According to HSE06 hybrid DFT, calcium replacing hafnium complexed with aluminum replacing hafnium in monoclinic hafnia (remark: the host may rearrange around Al_Hf–Ca_Hf(0); the host may rearrange around Ca_Hf(0)) has a pairing energy for Al_Hf⁰ + Ca_Hf⁰ → (Al_Hf–Ca_Hf)⁰ (energy cost of separating the pair) of 1.18 eV.